Computed values

Formula, Space group, System, Method, Remark, Result
VMg₂O₃, "Immm, no. 71", -, r2SCAN, -, largest spin moment on one atom 2.283 μB
Mn2CoAl, F-43m, "+3% biaxial strain in the (110) plane, other dimensions held", WC, -, largest spin moment on one atom 3.306 μB
PtNi3O6, R3, -, r2SCAN, -, largest spin moment on one atom 1.605 μB
Ni₂As₂O₇ (nickel diarsenate), "C2/m, no. 12", pressurized to 15 GPa, PBEsol+SOC, -, "largest spin moment on one atom 1.584 μB; largest orbital moment on one atom, in size 0.154 μB"
LiFeBr4, I-4, on the lattice of LiFeCl4, r2SCAN, -, largest spin moment on one atom 3.841 μB
CrCdF₆, "R3̄, no. 148", at the lattice parameters of ZnCrF₆, r2SCAN, -, largest spin moment on one atom 1.715 μB
RuLaSrBaO₆, "R3, no. 146", -1.5% [112̄0] uniaxial strain, SCAN0, not the ground state, largest spin moment on one atom 2.245 μB
PbCoRuO₆, "P312, no. 149", -, HSEsol, -, largest spin moment on one atom 1.739 μB
RhO₂F₆, "P1̄, no. 2", -, rVV10, -, largest spin moment on one atom 1.209 μB
CoKO₂, "P4/nmm, no. 129", -, LDA+U, not the ground state, largest spin moment on one atom 2.986 μB
CaMnBr4Cl2, C2, -, LDA, -, largest spin moment on one atom 2.814 μB
SnCoTa, "F4̄3m, no. 216", at the lattice parameters of VCoSn, TASK, -, largest spin moment on one atom 0.002 μB